Computed values

We ran hybrid DFT (HSE06) on an O vacancy near the interface of monoclinic HfO2(001) on amorphous SiO2 (distance to interface 1 = 0.7 Å, in m-HfO2) (remark: one site in one model; the defect moves or rebonds away from this site; its rebonding leaves an atom further out short of a bond; this method missed its lab check) and found that its transition level above valence band of monoclinic HfO2 (+2/0) is 4.59 eV, its transition level above valence band of monoclinic HfO2 (0/-1) is 5.03 eV and its transition level above valence band of monoclinic HfO2 (-1/-2) is 5.20 eV.